{"compound": "TiMnO₃", "space_group": "Cmcm, No. 63", "system": "T = 300 K", "method": "r2SCAN+U", "frequency at which the normalised accumulated lattice thermal conductivity for 100 nm crystallites reaches 50% [cm^-1]": 75, "frequency at which the normalised accumulated lattice thermal conductivity for 100 nm crystallites reaches 90% [cm^-1]": 476}
{"compound": "Cr₄AlCuTe₈", "space_group": "F4̄3m, No. 216", "system": "T = 600 K", "method": "r2SCAN+rVV10", "frequency at which the normalised accumulated lattice thermal conductivity for 100 nm crystallites reaches 50% [cm^-1]": 46, "frequency at which the normalised accumulated lattice thermal conductivity for 100 nm crystallites reaches 90% [cm^-1]": 89}
{"compound": "CdSrAsH", "space_group": "P6₃mc, No. 186", "system": "T = 300 K", "method": "r²SCAN", "frequency at which the normalised accumulated lattice thermal conductivity for 100 nm crystallites reaches 50% [cm^-1]": 59, "frequency at which the normalised accumulated lattice thermal conductivity for 100 nm crystallites reaches 90% [cm^-1]": 111}
{"compound": "Bi₂OSe₂", "space_group": "Cmc2₁, No. 36", "system": "T = 300 K", "method": "r2SCAN+rVV10", "frequency at which the normalised accumulated lattice thermal conductivity for 100 nm crystallites reaches 50% [cm^-1]": 33, "frequency at which the normalised accumulated lattice thermal conductivity for 100 nm crystallites reaches 90% [cm^-1]": 135}
{"compound": "Ba2ScGaS5", "space_group": "Cmc21", "system": "at 300 K", "method": "r2SCAN+rVV10", "frequency at which the normalised accumulated lattice thermal conductivity for 100 nm crystallites reaches 50% [cm^-1]": 59, "frequency at which the normalised accumulated lattice thermal conductivity for 100 nm crystallites reaches 90% [cm^-1]": 173}
{"compound": "TiCoTeO₆", "space_group": "P3̄1c, No. 163", "system": "T = 300 K", "method": "r2SCAN+U", "frequency at which the normalised accumulated lattice thermal conductivity for 100 nm crystallites reaches 50% [cm^-1]": 92, "frequency at which the normalised accumulated lattice thermal conductivity for 100 nm crystallites reaches 90% [cm^-1]": 272}
{"compound": "PbBa₂O₃", "space_group": "P1̄, No. 2", "system": "T = 300 K", "method": "r²SCAN", "frequency at which the normalised accumulated lattice thermal conductivity for 100 nm crystallites reaches 50% [cm^-1]": 37, "frequency at which the normalised accumulated lattice thermal conductivity for 100 nm crystallites reaches 90% [cm^-1]": 170}
{"compound": "ScLa₂SbO₇", "space_group": "Imma, No. 74", "system": "T = 300 K", "method": "r²SCAN", "frequency at which the normalised accumulated lattice thermal conductivity for 100 nm crystallites reaches 50% [cm^-1]": 79, "frequency at which the normalised accumulated lattice thermal conductivity for 100 nm crystallites reaches 90% [cm^-1]": 284}